First-principles data

YAlO$_{3}$ perovskite(100) surface, 8.0-Å-thick slab / LDA (remark: doubtful: it includes the strain energy of another functional's geometry) / surface energy γ 1.96 J/m²
tetragonal Ti$_{2}$CoAl$_{3}$(110) surface [P4mm, No. 99], 8.2-Å-thick slab / GGA-PBEsol / surface energy γ 1.76 J/m²